Calculated properties

[r2SCAN] Hg3BeS4 in I-42m, T = 300 K: cubic force at classical thermal amplitudes (% of harmonic) = 24, four-phonon share of heat-carrying phonon scattering in per cent = 39, off-diagonal contribution to lattice thermal conductivity in percent = 31
[r2SCAN] sulvanite-type Cu3TaSe4 in P-43m, T = 300 K: cubic force at classical thermal amplitudes (% of harmonic) = 19, four-phonon share of heat-carrying phonon scattering in per cent = 10, off-diagonal contribution to lattice thermal conductivity in percent = 2
[r2SCAN] TiSi2-type RuAl2, T = 600 K: cubic force at classical thermal amplitudes (% of harmonic) = 16, four-phonon share of heat-carrying phonon scattering in per cent = 7, off-diagonal contribution to lattice thermal conductivity in percent = 4
[r2SCAN] AuF4 in Fdd2, T = 300 K: cubic force at classical thermal amplitudes (% of harmonic) = 19, four-phonon share of heat-carrying phonon scattering in per cent = 23, off-diagonal contribution to lattice thermal conductivity in percent = 17
[r2SCAN] Sr2CaF6 in Immm, T = 300 K: cubic force at classical thermal amplitudes (% of harmonic) = 21, four-phonon share of heat-carrying phonon scattering in per cent = 8, off-diagonal contribution to lattice thermal conductivity in percent = 8
[r2SCAN] CaGeF6 in R-3, at 300 K: cubic force at classical thermal amplitudes (% of harmonic) = 17, four-phonon share of heat-carrying phonon scattering in per cent = 31, off-diagonal contribution to lattice thermal conductivity in percent = 20
[r2SCAN] SrGd2O4 in Fd-3m, T = 600 K: cubic force at classical thermal amplitudes (% of harmonic) = 23, four-phonon share of heat-carrying phonon scattering in per cent = 7, off-diagonal contribution to lattice thermal conductivity in percent = 8
[r2SCAN] Bi2W3O10(TeO3)2 in C2/c, at 300 K: cubic force at classical thermal amplitudes (% of harmonic) = 14, four-phonon share of heat-carrying phonon scattering in per cent = 13, off-diagonal contribution to lattice thermal conductivity in percent = 43
[r2SCAN+rVV10] AgAl5Te8 in P-42m, T = 600 K: cubic force at classical thermal amplitudes (% of harmonic) = 27, four-phonon share of heat-carrying phonon scattering in per cent = 24, off-diagonal contribution to lattice thermal conductivity in percent = 11
[r2SCAN+U] SrFe(PO4)F2 in P2_1/c, T = 300 K: cubic force at classical thermal amplitudes (% of harmonic) = 14, four-phonon share of heat-carrying phonon scattering in per cent = 20, off-diagonal contribution to lattice thermal conductivity in percent = 36
[r2SCAN] Nb4N5 in I4/m, T = 300 K: cubic force at classical thermal amplitudes (% of harmonic) = 14, four-phonon share of heat-carrying phonon scattering in per cent = 8, off-diagonal contribution to lattice thermal conductivity in percent = 1
[r2SCAN] ZnCr2Se2S2 in F-43m, at 300 K: cubic force at classical thermal amplitudes (% of harmonic) = 17, four-phonon share of heat-carrying phonon scattering in per cent = 5, off-diagonal contribution to lattice thermal conductivity in percent = 1